{"compound": "LiFeTi2O6", "space_group": "R3", "method": "HSE06", "remark": "not the ground state", "magnetic moment per atom [μ_B/atom]": 0.5}
{"compound": "KNaSmNbO5", "space_group": "P4/nmm, #129", "system": "(100) surface, 5.6 Å slab", "method": "HISS", "magnetic moment per atom [μ_B/atom]": 0.6}
{"compound": "Rb3CrH6", "space_group": "Fm-3m, #225", "system": "(110) surface, 12.3 Å slab", "method": "r2SCAN", "magnetic moment per atom [μ_B/atom]": 0.3}
{"compound": "BaRhTeO6", "system": "(11-20) film, about 8 Å thick (on the ordered crystal's own axes)", "method": "r2SCAN", "magnetic moment per atom [μ_B/atom]": 0.1}
{"compound": "Fe2Ir3Zn", "space_group": "P4/mmm, #123", "system": "(101) surface, 10.4 Å slab", "method": "PBEsol", "magnetic moment per atom [μ_B/atom]": 0.8}
{"compound": "IrRh2Co4", "space_group": "C2/m", "system": "(100) surface, 4.2 Å film", "method": "r2SCAN", "magnetic moment per atom [μ_B/atom]": 1.5}
{"compound": "Co8Fe3Ru3Ni2", "space_group": "Fmm2, #42", "method": "HSE06", "magnetic moment per atom [μ_B/atom]": 1.9}
{"compound": "Ba2CoN2", "system": "slab cut parallel to the (001) plane, film thickness ~13 Å, plane indexed on the ordered lattice, O replacing the outermost N atoms", "method": "r2SCAN", "magnetic moment per atom [μ_B/atom]": 0.4}
{"compound": "SmCoGe", "space_group": "Pnma", "method": "GAM", "remark": "doubtful", "magnetic moment per atom [μ_B/atom]": 1.8}
{"compound": "VPt3", "space_group": "P6_3/mmc, #194", "method": "r2SCAN", "magnetic moment per atom [μ_B/atom]": 0.3, "lab value": "VPt3 (Cu3Au type, Pm-3m): saturation moment per atom = 0.0253 μB (atomically ordered)"}
{"compound": "Ni5Au4", "space_group": "I4/mmm, #139", "method": "r2SCAN", "magnetic moment per atom [μ_B/atom]": 0.3}
{"compound": "V2GaC", "space_group": "R3m, #160", "system": "(11-20) surface, 5.8 Å slab", "method": "TM", "magnetic moment per atom [μ_B/atom]": 0.2}